Simulation summary

At the HSE06 level, a Si dangling bond (backed by three Si, a centre of the Pb family) with Al in place of the Si near the interface of Si(001)/SiO₂ interface, model 3 (0.9 Å into the Si from interface 1) (remark: one site in one model; shallow levels aren't counted) shows a most stable charge state over the full Si bandgap of 0.00 e.
According to HISS, a regular Si atom (as a self-trapping site) near the interface of La-doped HfO2/SiO2 on Si(001) (0.6 Å into the amorphous HfO2 from interface 2, the first interface of SiO2 with HfO2, at a site bonded to 4 O) (remark: one site in one model; shallow levels aren't counted) has a most stable charge state over the full Si bandgap of 0.00 e.
According to r2SCAN, Si on Hf's site near the interface of HfO2 on Si(001) (3.5 Å into the amorphous HfO2 from interface 1, the upper (001) face of Si against HfO2, at a site bonded to 8 O) (remark: one site in one model; shallow levels aren't counted) has a most stable charge state over the full Si bandgap of 0.00 e.
At the r2SCAN level, V_N near the Si₂N₂O/Si(001) interface (4.3 Å into the amorphous Si2N2O from interface 1, at a site bonded to 3 Si) (remark: one site in one model; shallow levels aren't counted) shows a most stable charge state over the full Si bandgap of 0.00 e.